First-principles data

* Ca1 Na2 O4 Pb1 (C2/m, No. 12): DFT (r2SCAN) calculated E<sub>g</sub>^dir 1.74 eV
* Rh<sub>2</sub>Pb<sub>3</sub>Te<sub>3</sub> (R-3): r²SCAN+rVV10 magnetic moment 0.00 μB/atom
* strontium aluminum fluoride (SrAlF<sub>5</sub>) (P2<sub>1</sub>2<sub>1</sub>2<sub>1</sub>): DFT (r2SCAN) magnetic moment 0.00 μB/atom
* sodium orthoantimonate (Na<sub>3</sub>SbO<sub>4</sub>) (P2/c): r²SCAN+rVV10 D<sub>calc</sub> 4.42 g cm⁻³, decomposition energy (negative if stable) -104 meV atom⁻¹, cohesive energy (E<sub>coh</sub>) 4.07 eV/atom